Simulation summary

GW (G0W0@r2SCAN) run on InCu₃Se₂ (space group C2/m) finished: calculated band gap = 0.42 eV
r²SCAN run on Al3IrO (space group R-3c) finished: volume = 12.7 Å3/atom
r²SCAN run on Sr₂ZrSnO₆ (space group C2/m) finished: θ_D from elastic constants = 518.0 K
HSE06+D3 run on NbF5 (space group P4/n) finished: calculated minimum direct band gap = 7.228 eV
MACE-MPA-0 (machine-learned potential) run on Np2Pt2In (space group P4/mbm) (remark: not the ground state) finished: formation energy = -0.48 eV atom⁻¹
MS-B86bl run on TiRh₄Al₅ (space group P4/mmm), -1.5% equibiaxial strain in (001) finished: average DOS within approximately ±0.2 eV of the Fermi level = 0.308 states/eV per atom, strain-induced change in total energy = 5.104 meV/atom, direction-averaged in-plane stress σ_ip (positive for tension) = -3.760 GPa
PBEsol+D3(BJ) run on LiIn₂F₆ (space group P321) finished: average DOS within approximately ±0.2 eV of the Fermi level = 0.146 states/eV per atom
r²SCAN run on In₂O₃ (indium(III) oxide) (space group P6₃mc), pressure: 12 GPa finished: a = 7.285 Å, unit-cell parameter c = 5.171 Å, ρ_calc = 7.758 g/cm3, average nearest-neighbor distance = 2.109 Å, average distance from the In site to its first coordination shell = 2.291 Å [experiment: In2O3 (Ia-3) at ambient pressure: density 7.2 g/cm³]